{"formula": "elementary step CH2NH* → CH2* + NH* over the Si termination of C49-TiSi2(021) indexed with a < c < b", "xc": "harmonic transition-state theory on RPBE//rev-vdW-DF2", "remark": "the surface itself rearranges", "log10 of the forward rate coefficient in s⁻¹ at 200 °C": 4.8, "log10 of the forward rate coefficient in s⁻¹ at 300 °C": 6.4, "log10 of the forward rate coefficient in s⁻¹ at 400 °C": 7.5}